Formula & Space group & Functional & Result \\
\hline
La2MgIr4P3 & No. 115 & r2SCAN meta-GGA & La-site Vzz 7.60 ×10²¹ V/m²; electric field gradient asymmetry η at the lanthanum nucleus 0.13; La quadrupolar coupling magnitude 37.9 MHz; highest La NQR frequency 8.10 MHz; Mg-site Vzz -0.83 ×10²¹ V/m²; electric field gradient asymmetry η at the magnesium nucleus 0.00 \\
BaCuAsS4 & No. 82 & r2SCAN+rVV10 shifted to the HSE06 gap & long-wavelength index of refraction 2.48; high-frequency dielectric constant 6.16; refractive index at 589 nm 2.95; Δn(λ → ∞) 0.261; double refraction for 589 nm light 0.094; photon energy hν at the 1 per micron onset of direct absorption 2.12 eV \\